Simulation summary

wurtzite GaN (space group P63mc), Li on Ga's site next to Mn on Ga's site, charge -1, Cs symmetry, local vibrational mode: the 6th highest of 7, mostly of atoms other than the defect's Li, in a phonon gap | r2SCAN meta-GGA (remark: its lab check passed, but had no case like this) | isotopic shift in harmonic frequency on replacing ¹⁴N with ¹⁵N at a site 2.19 Å from the defect's Li: -9.0 cm^-1
monoclinic zirconia, N_O–La_Zr pair, charge +3, spin 1/2, on the O site with 3 Zr at a mean 2.09 Å, about C1 symmetry, nucleus: O with 1 N at 1.34 Å, 2 Zr at 2.19 to 2.44 Å and 1 La at 2.40 Å, 1.34 Å from the atom with the most spin | r2SCAN on HSE06 geometries (remark: in a test radical the isotropic part was over 25% off the all-electron value) | isotropic hyperfine interaction with the oxygen-17 nucleus: -25.3 MHz | anisotropic ¹⁷O hyperfine coupling constant b (A∥ = a + 2b): -27.9 MHz
short-circuited WN(0001)/Al0.86B0.14N(0001)/WN(0001) capacitor with a wurtzite film and N-terminated electrodes, 8 cation planes thick, ordered alloy with zigzag chains of the rarer cation, NiAs-type WN strained to fit the film, abrupt single-domain model, planes counted from the interface that the polarization points away from | r2SCAN+rVV10 (remark: not checked against measurements; the electrode is strained by up to 5.5%; an electrode reconstructed) | polar cation–anion offset (out of plane, cation plane no. 7): 0.57 Å | polar cation–anion offset (out of plane, cation plane no. 8): 0.60 Å
aqueous conversion of [Mn(C2O4)2(H2O)2]²⁻ (distorted octahedral, sextet, ligand bound by 4 carboxyl O) to [Mn(C2O4)2(H2O)3]²⁻ (octahedral, sextet, ligand bound by 3 carboxyl O), balanced by liquid water; ligand, in any protonation state: oxalate | ωB97M-V/SMD//B3LYP-D4 with no outer waters (remark: not checked against measurements) | ΔG° at 25 °C: 26.6 kJ mol⁻¹
third intermediate in the aqueous cleavage of the Si-N bond of Si(NH2)(OH)2-N(SiH3)2 (a cluster model of silicon nitride) by HF2⁻ with NH4⁺, 3 further explicit waters, etchant at 1 mol/L, its parts already together, associative path; at this point: adduct | B3LYP-D4/C-PCM | Si–N(leaving group) distance: 1.999 Å
α-quartz SiO2 (space group P3221), Hf on Si's site next to interstitial O, in its lowest form at each charge | r2SCAN meta-GGA (remark: depends on the cell's size; not checked against measurements) | pressure coefficient of ε(-1/-2) − EV: 85 meV/GPa | pressure derivative of the (-1/-2) level depth below the conduction-band minimum: 8 meV/GPa
gaseous SbH2(NHtBu), name: (tert-butylamido)dihydridoantimony | ωB97M-V//ωB97X-D3(BJ) (remark: the ion is at best metastable) | Sb 5p AO contribution to the excess-electron MO (optimized anion): 59 % | N 2p AO contribution to the excess-electron MO (optimized anion): 20 % | H 1s AO contribution to the excess-electron MO (optimized anion): 10 % | portion of the geometry-optimised anion's extra-electron orbital falling outside the shells occupied in the free atoms: 5 % | RMS orbital radius of the additional electron in the relaxed negative ion: 2.3 Å
ferroelectric orthorhombic hafnium oxide, C_O defect, on the O site with 3 Hf neighbours at a mean 2.10 Å, net spin 1 μB at charge +1 and 0 μB at charge 0, in a metastable form at charge +1 | r2SCAN + one-dimensional multiphonon theory with HSE06 coupling (remark: from an extrapolated curve; depends on where the coupling is taken; such values missed their lab check badly, and real capture can be far faster) | hole-capture cross section of the 0 charge state at 300 K, direct multiphonon process: 1.2e-18 cm²